First-principles data

1. 4H-SiC, carbon-site boron, 4H polytype, charge +1, spin 1, on the quasi-cubic site of C, about Cs symmetry, nucleus: C with 4 Si at 1.88 to 1.90 Å, 3.09 Å from the atom with the most spin, mean of 4 alike: HSE06 (remark: the ground state is unsure) ¹³C isotropic hyperfine parameter a_iso 5.07 MHz, b(¹³C) (where A∥ = a + 2b) 3.66 MHz, Voronoi spin population of the atom 0.077 electrons, s-projected spin magnetization within the atom's PAW sphere 0.003 electrons, p-orbital spin population in the atom's PAW sphere 0.047 electrons
2. C (Fd-3m), vacancy of C next to a vacancy of C, charge 0, spin 1, about C2 symmetry, nucleus: C with 3 C at 1.49 to 1.51 Å, 2.73 Å from the atom with the most spin, mean of 2 alike: DD-PBE0 on HSE06 geometries (remark: the ground state is unsure; may be spin-contaminated) ¹³C isotropic hyperfine parameter a_iso 90.9 MHz, b(¹³C) (where A∥ = a + 2b) 25.3 MHz, Voronoi spin population of the atom 0.485 electrons